Simulation summary

- tetragonal CdMgSi2P4 in I-4, #82: DFT-r2SCAN Mg root mean square displacement (1D RMSD) at 298 K 0.106 angstrom, Cd root mean square displacement (1D RMSD) at 298 K 0.108 angstrom, Si root mean square displacement (1D RMSD) at 298 K 0.082 angstrom, P root mean square displacement (1D RMSD) at 298 K 0.087 angstrom
- rhombohedral Rh4Zr3 in R-3, #148: DFT-r2SCAN Zr root mean square displacement (1D RMSD) at 298 K 0.092 angstrom, Rh root mean square displacement (1D RMSD) at 298 K 0.098 angstrom